Calculated properties

* SSe₂Sn₂Te (space group #10), atomically thin sheet, thickness 1 layer: PBE+D3(BJ) (remark: doubtful) workfunction 4.95 eV